DFT results

hybrid DFT (HSE06) gives Au2GaTe3 in Cc an electronic density of states near the Fermi level (within about 0.4 eV) of 0.343 states/eV per atom.
HISS predicts that a neutral copper monovacancy (VCu) (site 1 of 5) in ScZrCu10 in Pmmm (cell size N_atoms = 24) has an electronic density of states near the Fermi level (within about 0.4 eV) of 0.431 states/eV per atom.
r2SCAN+SOC gives In10Sn4Bi in I4/m an electronic density of states near the Fermi level (within about 0.4 eV) of 0.395 states/eV per atom.
DFT (PBEsol) predicts that Sc4Rh2AuCu in R-3m has an electronic density of states near the Fermi level (within about 0.4 eV) of 0.628 states/eV per atom.
DFT (PBEsol) predicts that RuNbO4 in P-421m has an electronic density of states near the Fermi level (within about 0.4 eV) of 0.351 states/eV per atom.
DFT-LDA gives hexagonal ZrO in P-62m an electronic density of states near the Fermi level (within about 0.4 eV) of 0.110 states/eV per atom.
HISS gives a neutral calcium self-interstitial (Ca(i)) in ordered Ba0.25Ca0.75Al2 in Cm (cell size N_atoms = 36) an electronic density of states near the Fermi level (within about 0.4 eV) of 0.393 states/eV per atom.
DFT (r2SCAN) predicts that a nickel atom occupying a copper lattice site (NiCu) (next to 2 Cr and 10 Cu) in CrCu7 in Fm-3m (sublattice concentration 1/28) has an electronic density of states near the Fermi level (within about 0.4 eV) of 0.341 states/eV per atom, a DOS spin polarization near EF of -1.97 %, a M_tot per cell of 17.34 μ_B and a largest single-site spin moment (m_max) of 3.554 μ_B.
rVV10 predicts that a neutral platinum self-interstitial (Pt(i)) in HfTa2Pt2S10 in P-1 (cell size N_atoms = 30) has an electronic density of states near the Fermi level (within about 0.4 eV) of 0.329 states/eV per atom.
HISS gives Ta substituting for Hf in HfIrAl5 in P4/mmm (1 in 4) an electronic density of states near the Fermi level (within about 0.4 eV) of 0.273 states/eV per atom.
r2SCAN+SOC predicts that a rhodium atom occupying a silicon lattice site (RhSi) in Ta2Si in I4/mcm (sublattice concentration 1/8) has an electronic density of states near the Fermi level (within about 0.4 eV) of 0.526 states/eV per atom.
DFT (r2SCAN) predicts that a beryllium atom occupying a silicon lattice site (BeSi) in CrB-type ScSi in Cmcm (sublattice concentration 1/14) has an electronic density of states near the Fermi level (within about 0.4 eV) of 0.511 states/eV per atom.